{"formula": "β-Si3N4(0001) surface terminated with 6.0 NH2 and 6.0 NH per nm²", "case": "band of the wag of NH2 bonded to Hf and Si (the 4th highest in wavenumber of 4 such; one mode per cell) at the reacting site after the step N-H* + HfBr4 → N-HfBr3* + HBr, supercell cross-section 1.5 nm²", "xc": "rev-vdW-DF2", "remark": "not checked against measurements; the product may have lower forms; less sure, as it couples to atoms that were held", "IR band intensity per simulation cell (electric field along the surface normal) [km/mol]": 6.3}
{"formula": "reaction Ni(tmeda)Cl2* + Si* → Ni(tmeda)Cl* + SiCl* on Ni/Si-terminated NiSi(111) precovered with 2.6 Si per nm²", "case": "1.54 nm² cell, tmeda: tetramethylethylenediamine", "xc": "harmonic transition-state theory on RPBE//rev-vdW-DF2", "remark": "an adsorbed state may be short-lived; may be too fast, as any rise to the separated fragments isn't counted; further bonds break past the saddle", "log10 of the forward reaction rate per site in s⁻¹ at unit coverages and 200 °C": 6.5, "log10 of the forward reaction rate per site in s⁻¹ at unit coverages and 300 °C": 7.6, "log10 of the forward reaction rate per site in s⁻¹ at unit coverages and 400 °C": 8.4}
{"formula": "monoclinic hafnium oxide", "case": "lanthanum substitutional on hafnium adjacent to a copper interstitial defect (La_Hf–Cu_i), ground-state configuration in each charge state", "xc": "r2SCAN", "remark": "the supercell may bias an open shell's anisotropy; not checked against measurements", "lowest eigenvalue of the elastic dipole tensor in charge state +1, with the Fermi level at the VBM (positive for lattice expansion) [eV]": 21.3, "middle principal elastic dipole moment at charge +1, Fermi level at VBM (sign convention: positive expands the crystal) [eV]": 23.9, "P_max(q = +1, E_F = E_VBM), largest eigenvalue of the elastic dipole tensor (positive = expansion) [eV]": 34.9}
{"formula": "aqueous [Sc(HSO4)(H2O)6]²⁺", "case": "capped octahedral, singlet, ligand bound by 1 sulfuryl O, protonated at sulfuryl O; ligand, in any protonation state: sulfate", "xc": "ωB97M-V/SMD//B3LYP-D4 with 12 explicit outer waters", "total outer-water charge (IAO) [e]": 0.82}